Simulation summary

Calculations on triclinic ordered Ba<sub>0.5</sub>Ca<sub>0.5</sub>Al<sub>2</sub>Si<sub>2</sub>O<sub>8</sub> (P-1) with r2SCAN meta-GGA yield a magnetization M of 0.0 μ_B/atom.